Simulation summary

Calculations on ligand substitution in aqueous medium ([Hf(C$_{2}$H$_{5}$NO$_{2}$)(OH)$_{4}$(H$_{2}$O)] + C$_{2}$H$_{5}$NO$_{2}$ ⇄ [Hf(C$_{2}$H$_{4}$NO$_{2}$)$_{2}$(OH)$_{2}$(H$_{2}$O)] + 2 H$_{2}$O) (ligand, in any protonation state: glycinate) with ωB97M-V/SMD//B3LYP-D4 with no outer waters (remark: not checked against measurements, and ωB97M-V/SMD's mean absolute error on binding constants is 8.1 log units) yield a log_10 K (25 °C) of 7.1 and a standard free energy of reaction (ΔG°_r, 25 °C) of -40.8 kJ mol⁻¹. Calculations on an O atom (bonded to 3 Ga; 2.70 Å from the defect) at an O vacancy holding one H (charge +1; as H on metal; the missing O was bonded to 3 Ga; nearest metals Ga at 1.7 Å, Ga at 1.9 Å, Ga at 2.1 Å, Ga at 3.3 Å and Ga at 3.4 Å) in a-Ga$_{2}$O$_{3}$ with HSE06 on r2SCAN geometries (remark: such values missed their lab check; a learned potential made the glass) yield a ¹⁷O quadrupole coupling C_Q (eQV_zz/h) of 6.76 MHz. With a collision-limit estimate on r2SCAN-D4//PBE0-D3(BJ), we obtain for the gas-phase reaction Ge(allyl)Cl3 → GeCl3 + allyl (remark: not checked against measurements) an upper bound on log10(k∞/s⁻¹) at 200 °C of -6.2, an upper bound on log10(k∞/s⁻¹) at 300 °C of -1.8 and an upper bound on log10(k∞/s⁻¹) at 400 °C of 1.3. Calculations on a free-standing (11-20) film of 5 cation layers cut from α (corundum, R-3c) Al2O3 (indexed on a 4.8 × 4.8 × 13.0 Å cell, bare) with r2SCAN+rVV10 (remark: not checked against measurements) yield a tensile (+) or compressive (−) surface stress along the cell's 5.12 Å axis of 0.50 N/m, a surface stress component perpendicular to the 5.12 Å axis (positive in tension) of 3.39 N/m and a magnitude of the shear component of the surface stress along the 5.12 Å axis of 1.28 N/m. Calculations on the initial uptake of HfCl4 after the inhibitor (dimethylamino)trimethylsilane (100 Pa; a full layer wherever it stays) on bare NiSi(010), in the setting Pnma, whose b is the shortest axis versus amorphous SiO2 with 4.1 OH per nm² (precursor partial pressure 10 Pa) with transition-state theory on r2SCAN+rVV10 (no better than guessing on published processes) (remark: this method missed its lab check on sticking probabilities; first steps on ideal surfaces, not a film's selectivity; one patch of a glass that a learned potential made; the slab has a lower form; this approach missed its lab check on selectivity; uptake on NiSi(010) may be too high; uptake on SiO2 may be too high) yield a log10 of the uptake rate ratio, NiSi(010) versus SiO$_{2}$, 150 °C of 13.7. Calculations on a tungsten atom occupying a titanium lattice site ($\mathrm{W_{Ti}}$) in rutile (TiO$_{2}$) (charge +1, spin 1/2, about D2h symmetry, nucleus: W with 6 O at 1.91 to 1.98 Å, part of the defect and with the most spin) with DD-PBE0 on HSE06 geometries (remark: transition-metal guests' couplings missed their lab check; much of the isotropic part may be the PAW potential's error; the PAW potential made test molecules' isotropic parts too large; the orbital term is left out, and may be large; the isotropic part lacks core polarization) yield an A$_{iso}$(¹⁸³W) of -90.2 MHz. With LAK, we obtain for parkerite-type Pd$_{3}$Bi$_{2}$Se$_{2}$ (r²SCAN geometry, cell setting with c < b < a) a ρλ product (constant mean free path, from the direction-averaged conductivity) of 25.7 ×10⁻¹⁶ Ω m². With ωB97M-V//r2SCAN+rVV10 with a CCSD(T) cluster correction, we obtain for the reaction O-SiMe2(NMe2)* + H → O-SiMe2(NMeCH2)* + H2 (hydrogen abstraction by a radical; following O-H* + SiMe2(NMe2)2 → O-SiMe2(NMe2)* + HNMe2; the grafted Si is bonded to one O of the surface) on alpha-cristobalite SiO$_{2}$ (101) surface, single silanol coverage 4.9 /nm² (cell cross-section 1.63 nm² parallel to the surface) (remark: not checked against measurements) a ΔE$_{ads}$ before reaction (negative if bound) of 0.09 eV, an energy of reaction between isolated reactants and isolated products of -0.34 eV, a reaction energy excluding product desorption (separated reactants to adsorbed products) of -0.37 eV and a product desorption energy of 0.03 eV. With ωB97M-V//ωB97X-D3(BJ), we obtain for the gas-phase ion-pair formation e⁻ + tBuBr → tBu⁺ + Br⁻ + e⁻ (parent molecule: tert-butyl bromide) (remark: not checked against measurements) a thermodynamic threshold energy at 0 K of 6.28 eV. Calculations on a cobalt atom occupying a silicon lattice site ($\mathrm{Co_{Si}}$) in NiSi$_{2}$ (space group Fm$\bar{3}$m) with RPBE (remark: not checked against measurements; the real crystal may never be dilute in its defects; its electronic state is unsure) yield a defect formation energy relative to the lowest-energy Co site at the Ni-rich limit where a native defect becomes spontaneous of 1.09 eV, a defect formation energy relative to the lowest-energy Co site at the Si-rich limit where a native defect becomes spontaneous of 3.06 eV and a relative formation energy of Co (most stable site = 0) at chemical potentials midway between the two limits of 2.07 eV. With harmonic transition-state theory on optB88-vdW//rev-vdW-DF2, we obtain for the reaction Al(CH3CH(CH2)CH3)2(EtCp)* → Al(CH3CH(CH2)CH3)(EtCp)* + CH3CH(CH2)CH3* on Al/Co-terminated CoAl(110) (remark: the same calculation in rev-vdW-DF2 missed its lab check on barriers; the program warned about an electronic state) a log10(k$_{1}$/s⁻¹), forward step, T = 200 °C of 9.2, a log10(k$_{1}$/s⁻¹), forward step, T = 300 °C of 9.8, a log10(k$_{1}$/s⁻¹), forward step, T = 400 °C of 10.2, a log₁₀(k_−1/s⁻¹), reverse step, per site with θ = 1 for each reacting adsorbate, T = 300 °C of 5.4 and a log10 of the reactive sticking coefficient at 300 °C of 0.0. Calculations on a (001)-oriented SrIrO$_{3}$/P4mm-KNbO$_{3}$/SrIrO$_{3}$ heterostructure with SrO-terminated electrodes under short-circuit boundary conditions (film: 17 cation layers, termination: NbO$_{2}$, electrodes: SrIrO$_{3}$ (cubic perovskite) strained to the film, model: abrupt single-domain) with LDA on r2SCAN+rVV10 geometries (remark: the same calculation in HSE06 missed its lab check; sensitive to the k-mesh; carriers spilled into the film in r2SCAN+rVV10, so barriers and fields reflect a pinned band edge, not the interface) yield an electron injection barrier at the electrode from which the polarization points away of -0.04 eV, a conduction-band offset from the electrode Fermi level (P toward the interface) of -0.50 eV, a φ$_{Bp}$ at the interface where P points from the electrode into the film of 1.56 eV and a hole barrier Φ$_{h}$ at the interface with positive bound polarization charge of 2.01 eV. With optB88-vdW//rev-vdW-DF2, we obtain for surface dissociation of adsorbed N$_{2}$ to 2 adsorbed N atoms on the aluminum-terminated (110) facet of Al$_{3}$Ti (remark: not checked against measurements) an energy of reaction with all species adsorbed separately of -2.14 eV. Calculations on the gas-phase reaction GeH3(nPr) → GeH3 + nPr with PBE0-D3(BJ) yield a bond dissociation enthalpy at 298 K of 303.0 kJ mol⁻¹ and an entropy of reaction at 298 K and 1 bar of 176 J/(mol K). With RPBE + dilute-defect thermodynamics, we obtain for Nb_Al–Al_i complex in Al$_{3}$Nb (space group I4/mmm) (most stable configuration found, D0_22 phase) (remark: not checked against measurements) an effective formation energy at 300 °C in the stoichiometric crystal of 5.87 eV, an Arrhenius formation energy at 300 °C in Al-rich material (0.2 at.% excess Al) of 7.50 eV and an Arrhenius formation energy at 300 °C in Nb-rich material (0.2 at.% excess Nb) of 4.66 eV. With RPBE//rev-vdW-DF2, we obtain for the reaction Ru(dmbd)(CO)3* + O* → Ru(dmbd)(CO)2* + CO2* on Ru(0001) (dmbd: 2,3-dimethylbutadiene) (remark: a ligand is bound by another atom than usual; only an estimate, as no saddle converged) an activation energy relative to the separately adsorbed reactants of 1.63 eV.